Computed values

Rb2CaGeBr6 in Fm-3m
functional: r2SCAN+rVV10 shifted to the HSE06 gap
threshold energy for direct absorption of 10 per micrometer: 4.30 eV
absorption coefficient at 589 nm from direct transitions: 0.00 per μm
η_max of an ideal 0.5 μm thick solar cell (direct transitions only): 0.0 %

Mg4B6O13 in I-43m
functional: r2SCAN shifted to the HSE06 gap
threshold energy for direct absorption of 10 per micrometer: 7.65 eV
absorption coefficient at 589 nm from direct transitions: 0.00 per μm
η_max of an ideal 0.5 μm thick solar cell (direct transitions only): 0.0 %

LiLuIn2F6 in Fm-3m
functional: r2SCAN shifted to the HSE06 gap
threshold energy for direct absorption of 10 per micrometer: 4.29 eV
absorption coefficient at 589 nm from direct transitions: 0.00 per μm
η_max of an ideal 0.5 μm thick solar cell (direct transitions only): 0.0 %

zinc-blende GaN
functional: r2SCAN shifted to the HSE06 gap
threshold energy for direct absorption of 10 per micrometer: 4.01 eV
absorption coefficient at 589 nm from direct transitions: 0.00 per μm
η_max of an ideal 0.5 μm thick solar cell (direct transitions only): 4.3 %

pyrochlore Tm2Sn2O7
functional: r2SCAN shifted to the HSE06 gap
threshold energy for direct absorption of 10 per micrometer: 5.74 eV
absorption coefficient at 589 nm from direct transitions: 0.00 per μm
η_max of an ideal 0.5 μm thick solar cell (direct transitions only): 0.0 %

vacancy-ordered double perovskite Rb2HfCl6
functional: r2SCAN+rVV10 shifted to the HSE06 gap
threshold energy for direct absorption of 10 per micrometer: 5.70 eV
absorption coefficient at 589 nm from direct transitions: 0.00 per μm
η_max of an ideal 0.5 μm thick solar cell (direct transitions only): 0.0 %

Ra2LuPuO6 in Fm-3m
functional: r2SCAN shifted to the HSE06 gap
threshold energy for direct absorption of 10 per micrometer: 4.96 eV
absorption coefficient at 589 nm from direct transitions: 0.00 per μm
η_max of an ideal 0.5 μm thick solar cell (direct transitions only): 1.5 %

Fr2PdCl5 in P4/mmm
functional: r2SCAN+rVV10 shifted to the HSE06 gap
threshold energy for direct absorption of 10 per micrometer: 1.60 eV
η_max of an ideal 0.5 μm thick solar cell (direct transitions only): 29.9 %